Calculated properties

Task: estimate the DFT-r2SCAN result for UPS [P4/nmm].
Answer: mean interband ε2 from 800 to 2500 nm 20